Formula, Space group, Case, Functional, Remark, Result
Co2FeAl, Fm-3m, "point defect Mo_{Fe}, 1 out of 8", OFR2, -, density of electronic states g(E) within roughly 0.4 eV on either side of the Fermi level 0.336 states/eV per atom; DOS spin polarization near E_F 37.12 %; total spin magnetic moment of the cell 37.98 μ_B; highest spin magnetic moment among all atomic sites 2.806 μ_B
Ge3C, Imm2, -, DFT-LDA, -, density of electronic states g(E) within roughly 0.4 eV on either side of the Fermi level 0.121 states/eV per atom; enthalpy of mixing ΔH_mix with respect to pure P63/mmc germanium and P63/mmc carbon 426.9 meV atom⁻¹
Sc7Cl12, R-3, "point defect Y_{Sc} (6-fold site), 1 out of 14", BLYP, -, density of electronic states g(E) within roughly 0.4 eV on either side of the Fermi level 0.745 states/eV per atom
Yb2SnGe2, P4/mbm, "point defect Zn_{Ge}, 1 out of 12", SG4, doubtful, density of electronic states g(E) within roughly 0.4 eV on either side of the Fermi level 0.392 states/eV per atom
Ta3Si2, P4/mbm, -, DFT (PBEsol), -, density of electronic states g(E) within roughly 0.4 eV on either side of the Fermi level 0.530 states/eV per atom; arithmetic mean of the Voigt and Reuss shear moduli 121.3 GPa; Young's modulus (Voigt–Reuss–Hill average) 308.3 GPa; elastic modulus C11 375.1 GPa; elastic modulus C12 157.2 GPa; elastic modulus C13 160.7 GPa
Na2FeBr4, Cmmm, "point defect Te_{Br} (4-fold site), 1 out of 16", DFT (PBEsol), -, density of electronic states g(E) within roughly 0.4 eV on either side of the Fermi level 0.345 states/eV per atom; DOS spin polarization near E_F -74.51 %; total spin magnetic moment of the cell 17 μ_B; highest spin magnetic moment among all atomic sites 3.644 μ_B
MoBr2Cl2, C2/m, -, MS2, -, density of electronic states g(E) within roughly 0.4 eV on either side of the Fermi level 0.344 states/eV per atom; DOS spin polarization near E_F 89.48 %; highest spin magnetic moment among all atomic sites 0.843 μ_B
V2CoGa, P4/mmm, "point defect Ru_{Co}, 1 out of 8", r2SCAN meta-GGA, -, density of electronic states g(E) within roughly 0.4 eV on either side of the Fermi level 0.757 states/eV per atom; DOS spin polarization near E_F 11.58 %; total spin magnetic moment of the cell 12.27 μ_B; highest spin magnetic moment among all atomic sites 1.606 μ_B
delta-Al3Ni2, P-3m1, "point defect Cr_{Al} (6-fold site), 1 out of 18", r2SCAN+rVV10, -, density of electronic states g(E) within roughly 0.4 eV on either side of the Fermi level 0.340 states/eV per atom; DOS spin polarization near E_F 15.84 %; total spin magnetic moment of the cell 3.474 μ_B; highest spin magnetic moment among all atomic sites 3.134 μ_B
Ti2TaNbN4, I4/mmm, -, r2SCAN+SOC, -, density of electronic states g(E) within roughly 0.4 eV on either side of the Fermi level 0.437 states/eV per atom
Pt2ZnSi2, C2/m, -, r2SCAN meta-GGA, -, density of electronic states g(E) within roughly 0.4 eV on either side of the Fermi level 0.252 states/eV per atom
Au4GeSb3, Pm-3m, "neutral point defect Sb_{Ge}, 32-atom host supercell", HSE06 hybrid DFT, -, density of electronic states g(E) within roughly 0.4 eV on either side of the Fermi level 0.395 states/eV per atom
Y6CuSe3S2, C2/m, -, DFT (PBEsol), -, density of electronic states g(E) within roughly 0.4 eV on either side of the Fermi level 0.419 states/eV per atom
TaMnPt2, P4/mmm, -, r2SCAN+rVV10, "doubtful: the average over energy may be far from the value at the Fermi level itself, and can even change the other way", density of electronic states g(E) within roughly 0.4 eV on either side of the Fermi level 0.375 states/eV per atom; DOS spin polarization near E_F -40.60 %
Li2AuGe, F-43m, "neutral point defect Au_{Li} (next to 4 Ge and 4 Li), 32-atom host supercell", r2SCAN meta-GGA, -, density of electronic states g(E) within roughly 0.4 eV on either side of the Fermi level 0.225 states/eV per atom
Sc8P3S4, C2/m, "point defect Se_{P} (site 2 of 2), 1 out of 6", r2SCAN meta-GGA, -, density of electronic states g(E) within roughly 0.4 eV on either side of the Fermi level 0.422 states/eV per atom